DFT results

DFT-r2SCAN predicts that a vacancy on the titanium sublattice complexed with an interstitial carbon atom in TiSi (No. 62) (in a hole beside the vacant site) (remark: not checked against measurements) has a formation energy relative to that of another arrangement of the same pair of -0.27 eV, a relative formation energy of C (most stable site = 0) under extreme Ti-rich conditions, at which a native defect forms at no energy cost of 5.10 eV, a relative formation energy of C (most stable site = 0) under extreme Si-rich conditions, at which a native defect forms at no energy cost of 0.00 eV and a relative formation energy of C (most stable site = 0) at chemical potentials midway between the two limits of 1.62 eV.